Compound  Space group  System  Theory  Result
NaSrGa2Sn2  P63/mmc  no spin  r2SCAN meta-GGA  cell volume per atom 26.6 Å³/atom
RbNa5As2  P-3m1  -  HSE06 hybrid DFT  computed band gap 0.72 eV
La2ThSnS6  P21/m  -  r2SCAN+rVV10  crystallographic density D<sub>x</sub> 5.48 g/cm^3; atomisation energy per atom 5.71 eV per atom
BIr<sub>2</sub>Tm  P6<sub>2</sub>22  -  DFT (PBE)  cell volume per atom 15.6 Å³/atom
Cl<sub>5</sub>Te<sub>2</sub>Zr  P-1  -  r2SCAN+rVV10  magnetization M 0.00 μ_B/atom
K3V5Se10  P1  -  DFT (PBE)  largest local moment 1.60 Bohr magnetons; spontaneous magnetization 0.20 T; min(E<sub>non</sub>-FM) − E<sub>FM</sub> 0.2 meV per magnetic atom
BaO<sub>4</sub>PbTi  P2<sub>1</sub>  -  r2SCAN meta-GGA  ΔE<sub>f</sub> -2.69 eV per atom
C<sub>4</sub>N<sub>4</sub>O<sub>2</sub>S<sub>2</sub>  C2/m  -  r2SCAN+D4  crystallographic density D<sub>x</sub> 1.86 g/cm^3